DFT results

| formula | space group | system | theory | remark | result |
|---|---|---|---|---|---|
| bixbyite Y2O3 | - | Hf-Zr pair (Hf_Y–Zr_Y), defect charge +1, S = 1/2, Y positions (6 × O, d_avg = 2.28 Å) and (6 × O, d_avg = 2.28 Å), ~C1 point symmetry | PBEsol on HSE06 geometries | - | net spin on all the Hf atoms 0.01 electrons; net spin on all the O atoms 0.40 electrons; net spin on all the Y atoms 0.33 electrons; net spin on all the Zr atoms 0.26 electrons |
| HfSiO4 | I41/amd | Si on Hf's site next to a vacancy of O, charge +1, spin 1/2, about Cs symmetry | PBEsol on HSE06 geometries | this charge is never the stable one | net spin on all the Hf atoms 0.08 electrons; net spin on all the O atoms 0.35 electrons; net spin on all the Si atoms 0.57 electrons |
| monoclinic HfO2 | P21/c | N on O's site next to Sc on Hf's site, charge -1, spin 1/2, on the O site with 4 Hf at a mean 2.20 Å, about C1 symmetry | PBEsol on HSE06 geometries | this charge is never the stable one | net spin on all the Hf atoms 0.00 electrons; net spin on all the N atoms 0.70 electrons; net spin on all the O atoms 0.27 electrons; net spin on all the Sc atoms 0.03 electrons |